DFT results

- PbSi4C5 (Cm): GFN1-xTB (tight binding) volume per atom 12.2 Å³/atom
- W3TiS7Te (P3m1, No. 156): rev-vdW-DF2 volume per atom 19.0 Å³/atom
- Ti3Ni2Cu (P-3m1, No. 164): r2SCAN meta-GGA volume per atom 13.7 Å³/atom
- Co6LiZnGa4 (I4/mmm), +1% biaxial strain in the (100) plane: HSE06 hybrid DFT volume per atom 11.5 Å³/atom
- Hf2CrMn (Fm-3m), -2% uniaxial strain along [111]: MACE-MPA-0 (machine-learned potential) volume per atom 16.2 Å³/atom
- HfZr2CrC4 (P1, No. 1), P1 atomic arrangement: MACE-MPA-0 (machine-learned potential) volume per atom 12.1 Å³/atom
- Ca2HfTiO6 (I4/m, No. 87), uniaxially strained by +2.4% along [100]: PBEsol+U volume per atom 12.2 Å³/atom
- Mg3Y2LuN3O3 (C2/m, No. 12): HISS volume per atom 12.3 Å³/atom